DFT results

Calculations on Hf4SnC2Bi in P-6m2 with r²SCAN yield a DOS at the Fermi level (SOC included) of 0.41 per eV per atom. Calculations on Li2 O4 Rb2 Si1 in P-1, #2 with HSE yield a calculated band gap of 5.73 eV. Calculations on Cu2 Ga9 Sc3 in Immm, #71 with r²SCAN yield a DOS at E_F of 0.38 per eV per atom. With r²SCAN, we obtain for Al4 Ba2 Mg1 Zn3 in P-4m2, #115 a Re ε_r at 633 nm wavelength of -4.0 and an optical dielectric constant (imaginary part, 633 nm) of 23. Calculations on double half-Heusler Ti2FeNiSb2 with r²SCAN yield an electron eff. mass (ab plane) of 1.1 m_e and an electron m* (∥ c) of 1.7 m_e. Calculations on NdCo2P2 in I4/mmm with r²SCAN yield a d_NN(Co–P) of 2.23 Å and a d_NN(Nd–P) of 3.07 Å. Calculations on Ga2 Ir1 Rh1 Y2 in Pmc2_1, #26 with r²SCAN yield a second-order elastic constant C11 of 180 GPa, a second-order elastic constant C12 of 123 GPa, a second-order elastic constant C13 of 75.0 GPa, a second-order elastic constant C22 of 171 GPa, a second-order elastic constant C23 of 90.0 GPa and a second-order elastic constant C33 of 175 GPa. With r²SCAN, we obtain for HfRhAu2 in Cmcm a DOS at E_F of 0.42 per eV per atom.